DFT results

[r2SCAN] Tl2CO3 (C2/m): lattice constant a = 12.55 Å, unit-cell edge length b = 5.407 Å, c-axis lattice parameter = 7.578 Å, D_calc = 7.153 g/cm³, nearest-neighbor distance averaged over all atoms = 1.744 Å, conventional unit-cell parameter β = 122.2 deg; vs experiment: density 7.11 g/cm³ (monoclinic, 298 K)